Mo2Co2NiSi4 [P3m1] by PET-OMat-S (machine-learned potential) => bulk modulus 176 GPa
red copper oxide (Cu2O) [Pn-3m] by MACE-MPA-0 (machine-learned potential) => bulk modulus 115 GPa; vs expt.: bulk modulus 105 GPa
LiMg7 [Im-3m] by PET-MAD-S 1.6 (machine-learned potential) => bulk modulus 35 GPa
rock-salt caesium bromide by PBE+D4 => bulk modulus 12 GPa; vs expt.: CsBr (CsCl type, Pm-3m): bulk modulus 15.5 GPa (mean cation polyhedral modulus, equals crystal's by symmetry)
AlInGa2O6 [R3] by DFT (PBEsol) => bulk modulus 203 GPa
HfZr3Sn4S16 [P2/m] by PET-MAD-S 1.6+D3(BJ) (machine-learned potential) => bulk modulus 45 GPa
K2NiAs2 [Cmcm] by PET-OMat-S (machine-learned potential) => bulk modulus 20 GPa
Sc2InN3 [I4/mmm] by MACE-MPA-0 (machine-learned potential) => bulk modulus 176 GPa
In3GaSb4 [P-43m] by DFT (PBEsol) => bulk modulus 46 GPa
Hg2ZnTe3 [Imm2] by r2SCAN meta-GGA => bulk modulus 43 GPa
Al2GaAs3 [Cmc21] by r²SCAN+rVV10 => bulk modulus 77 GPa
Hf2CSi [Pmn21] by PET-MAD-S 1.6 (machine-learned potential) => bulk modulus 137 GPa
ThMnSe3 [Cmcm] by SevenNet-l3i5 (machine-learned potential) (remark: not the ground state) => bulk modulus 73 GPa
NaLiTaNbO6 [R3] by SevenNet-0 (machine-learned potential) => bulk modulus 92 GPa
Mo2Se3Te [Pmc21] by PET-MAD-S 1.6+D3(BJ) (machine-learned potential) => bulk modulus 42 GPa
YIn2Cu3O6 [C2/m] by SevenNet-0+D3(BJ) (machine-learned potential) => bulk modulus 127 GPa
KRbSn2O3 [R-3m] by MACE-MPA-0+D3(BJ) (machine-learned potential) => bulk modulus 25 GPa
LaScNb2O8 [Cm] by SevenNet-l3i5 (machine-learned potential) => bulk modulus 79 GPa
InGa3Al2P2As4 [P1] by PET-MAD-S 1.6 (machine-learned potential) => bulk modulus 67 GPa
Ni2Cu3 [Immm] by MACE-MPA-0 (machine-learned potential) => bulk modulus 149 GPa
TiGe2O6 [C2] by MACE-MPA-0 (machine-learned potential) => bulk modulus 24 GPa
MnCuZn2 [P4/mmm] by SevenNet-l3i5 (machine-learned potential) => bulk modulus 106 GPa
LaTiSi2 [Pmc21] by PET-MAD-S 1.6 (machine-learned potential) => bulk modulus 75 GPa
Al2InGa3Sb6 [P31m] by PET-OMAD-S (machine-learned potential) => bulk modulus 49 GPa